| crystal | symmetry | case | method | remark | result | measured |
|---|---|---|---|---|---|---|
| WHg$_{2}$TlF$_{6}$ | Immm, no. 71 | O-on-F substitution (site 1 of 2), sublattice concentration 1/18 | r2SCAN meta-GGA | - | lattice constant a 5.997 Å; lattice constant b 7.578 Å; lattice constant c 9.553 Å; mean distance from the doped site to its nearest neighbour 1.714 Å; change in volume per atom -0.174 % | - |
| corundum-type indium sesquioxide | - | Sc-on-In substitution, sublattice concentration 1/16 | r²SCAN+D3(BJ)-ATM | - | calculated widest gap near the Fermi level 2.080 eV; calculated gap between filled and empty levels 2.080 eV | undoped In2O3 (corundum (α), R-3c): optical gap = 3.7 eV |
| Co3NiMn4 | Im-3m | - | RPA@PBEsol | doubtful: it includes the strain energy of another functional's geometry | formation energy -0.10 eV per atom | - |
| BaLuCuS$_{3}$ | Cmcm, no. 63 | - | r2SCAN meta-GGA | - | median energy of the optical transitions 6.167 eV | - |
| Al$_{8}$AsP$_{3}$Sb$_{4}$ | C2, no. 5 | - | rSCAN | doubtful | mean electron effective mass 0.35 electron masses | - |
| TiMn$_{2}$O$_{6}$ | P$\bar{3}$1m, no. 162 | neutral native O interstitial, 27-atom supercell | HSEsol | not the ground state | calculated widest gap near the Fermi level 2.126 eV; calculated gap between filled and empty levels 2.126 eV; net spin moment of the cell 18 μB; largest spin moment on one atom 2.690 μB | - |
| Ag$_{2}$HgGeSSe$_{3}$(010) surface | Cm, no. 8 | 16.6 Å thin film | r2SCAN meta-GGA | - | ionization potential 6.01 eV | - |
| Ba5Nb4O15 | P-3m1 | - | GGA-PBEsol | - | formation energy -3.07 eV per atom | - |
| WVO$_{4}$ | Pmn2$_{1}$, no. 31 | - | GGA-PBEsol | - | net magnetic moment 0.25 μB per atom | - |
| hafnium germanate | I4$_{1}$/amd, no. 141 | - | OFR2 | - | hole mass (harmonic mean over directions) 2.363 m_e | - |
| Ta2PtNiCu2Al2 | P-4m2 | - | HSEsol | - | calculated band gap 0.00 eV | - |
| BeHgS$_{2}$ | P$\bar{4}$m2, no. 115 | - | r2SCAN meta-GGA | - | lattice constant a 3.705 Å; lattice constant c 5.678 Å | - |
| Ga$_{3}$Al$_{3}$P$_{5}$Sb | Cm, no. 8 | neutral P vacancy (site 2 of 5), 36 atoms per supercell, pure elements as reference | HSE06 hybrid DFT | doubtful: it includes the strain energy of another functional's geometry | formation energy 4.42 eV | - |
| Cu$_{2}$AsO$_{4}$ | I4$_{1}$/amd, no. 141 | Si-on-As substitution, sublattice concentration 1/4 | GGA-PBEsol | - | density of states within about 0.4 eV of the Fermi level 0.314 states/eV per atom; spin polarisation near the Fermi level -63.67 %; net spin moment of the cell 4.972 μB; largest spin moment on one atom 0.433 μB | - |
| La$_{2}$AgIr$_{3}$Ge$_{4}$ | C222, no. 21 | neutral Ge on the Ir site (4-fold site), 30 atoms per supercell, pure elements as reference | PET-OMAD-S (machine-learned potential) | - | formation energy -0.23 eV | - |
| CsCl-type cobalt monosilicide | - | vanadium-on-Co substitution, sublattice concentration 1/16 | r2SCAN meta-GGA | - | lattice constant a 2.769 Å; mean distance from the doped site to its 8 nearest neighbours 2.406 Å; change in volume per atom 0.635 % | - |
| Cd5HgS3Se3 | Cm | neutral Hg-on-Cd antisite (site 2 of 5), 36-atom cell, from the pure elements | MACE-MPA-0+D3(BJ) (machine-learned potential) | - | formation energy 0.92 eV | - |
| Cs$_{2}$TaBr$_{6}$(0001) surface | P$\bar{3}$m1, no. 164 | 12.5 Å thin film | r²SCAN+SOC | - | work function 3.50 eV | - |
| Zr$_{4}$RuPd | P4/mmm, no. 123 | neutral Zr vacancy (13-fold site), 24-atom supercell | PBEsol+DMFT | - | largest lasting moment of a d shell in the paramagnet 0.059 μB; largest instantaneous moment of a d shell 1.482 μB | - |
| Mo$_{4}$S$_{4}$Se$_{3}$Te | P1, no. 1 | As-on-S substitution (site 1 of 4), sublattice concentration 1/8 | DFT-LDA | - | calculated gap between filled and empty levels 0.000 eV | - |
| VCr$_{3}$ | P4/mmm, no. 123 | neutral Cr vacancy (next to 8 Cr), 32-atom supercell, Cr-rich conditions | r2SCAN meta-GGA | - | formation energy 3.91 eV | - |
| In$_{2}$BiSe$_{2}$S$_{2}$ | Imma, no. 74 | - | r2SCAN meta-GGA | doubtful: the cell and its end members may not have kept one structure | energy of mixing from In2BiS4 and In2BiSe4 in the Imma structure 8.196 meV/atom | - |
| MnSnSb2O8 | Cmmm | (010) surface, 6.8 Å film | r2SCAN meta-GGA | not the ground state | work function 5.77 eV | - |
| Sc$_{3}$CoAl$_{3}$Sn$_{2}$ | P$\bar{6}$2m, no. 189 | - | GGA-PBEsol | - | volume 18.6 Å³ per atom | - |
| Ta2TiNb12 | I4/m | - | HSE06 hybrid DFT | - | formation energy 0.01 eV per atom | - |
| MgCdZnSe$_{3}$ | P3m1, no. 156 | neutral Mg vacancy, 54-atom supercell | GGA-PBEsol | doubtful: the moment doesn't fit the electron count, so bands are partly filled on this k-mesh | net spin moment of the cell 1.349 μB; largest spin moment on one atom 0.236 μB | - |
| molybdenum mononitride | P3m1, no. 156 | As-on-N substitution, sublattice concentration 1/18 | r²SCAN+D3(BJ) | - | density of states within about 0.4 eV of the Fermi level 0.504 states/eV per atom | - |
| triclinic CaSi$_{2}$O$_{5}$ | - | vanadium-on-Si substitution (site 5 of 5), sublattice concentration 1/8 | HSE06 hybrid DFT | - | lattice constant a 6.553 Å; lattice constant b 7.317 Å; lattice constant c 7.643 Å; mean distance from the doped site to its 4 nearest neighbours 1.766 Å; change in volume per atom 1.939 % | - |
| SrBi$_{2}$Al$_{2}$O$_{7}$ | R32, no. 155 | Pb-on-Bi substitution, sublattice concentration 1/8 | r2SCAN meta-GGA | - | substitution energy 1.57 eV | - |
| Rb$_{2}$SeCl$_{6}$ | Fm$\bar{3}$m, no. 225 | neutral native Rb interstitial, 36-atom supercell | r2SCAN meta-GGA | - | calculated widest gap near the Fermi level 1.085 eV; calculated gap between filled and empty levels 0.592 eV | - |
| CaMgAuIn | - | (110) film, about 12 Å thick (on the ordered crystal's own axes), with Cd for the outermost In | GGA-PBEsol | - | work function 3.85 eV | - |
| orthorhombic copper metagermanate | Pmma, no. 51 | Bi-on-Ge substitution, doped with 12.5% bismuth | DFT-LDA | not the ground state | calculated gap between filled and empty levels 0.000 eV | - |